{"compound": "CoPt9Pd2", "space_group": "No. 123", "system": "Ni at the Co position, 1 in 4", "method": "vdW-DF2", "remark": "not the ground state; doubtful", "net spin moment of the cell [μB]": 12.13}
{"compound": "KTlPb2Br6", "space_group": "No. 146", "method": "HSE06 hybrid DFT", "calculated widest gap near the Fermi level [eV]": 3.214, "calculated gap between filled and empty levels [eV]": 3.214}
{"compound": "SnGe2STe2", "space_group": "No. 156", "method": "r2SCAN meta-GGA", "lattice constant a [Å]": 4.150, "lattice constant c [Å]": 11.00}
{"compound": "ZnVO3(100) slab", "space_group": "No. 62", "system": "10.2 Å film", "method": "r2SCAN meta-GGA", "mean distance to the nearest neighbour [Å]": 1.854, "distance between the film's outermost nuclei [Å]": 9.800, "shortest distance between two atoms [Å]": 1.707}
{"compound": "ScPtAl(001) slab", "space_group": "No. 62", "system": "11.3 Å film", "method": "optPBE-vdW", "density of states within about 0.2 eV of the Fermi level [states/eV per atom]": 0.638}
{"compound": "Pt9ZnIn2", "space_group": "No. 123", "method": "GGA-PBEsol", "lattice constant a [Å]": 3.962, "lattice constant c [Å]": 11.82}
{"compound": "MoIr3", "space_group": "No. 194", "system": "Y at the Ir position, 1 in 18", "method": "PET-OMAD-S (machine-learned potential)", "substitution energy [eV]": 1.81}
{"compound": "strontium aluminate", "space_group": "No. 40", "system": "N at the O position (site 1 of 3), 3.12% N", "method": "r2SCAN meta-GGA", "net spin moment of the cell [μB]": 1, "largest spin moment on one atom [μB]": 0.611}
{"compound": "ordered ZnS0.6Se0.4(100) slab", "space_group": "No. 44", "system": "5.8 Å film", "method": "N12", "electron affinity [eV]": 3.25}
{"compound": "GdRu2B2(010) slab", "space_group": "No. 70", "system": "6.7 Å film", "method": "HSE06 hybrid DFT", "remark": "doubtful: the run may have ended in a false, metastable or unconverged electronic or spin state", "work function [eV]": 4.12}
{"compound": "ordered Mg0.2Cd0.8Te(11-20) slab", "space_group": "No. 160", "system": "9.2 Å film", "method": "HSE06 hybrid DFT", "calculated smallest direct gap [eV]": 2.380}
{"compound": "SnPb5SeTe3S2", "space_group": "No. 6", "method": "r²SCAN-L", "calculated band gap [eV]": 0.30}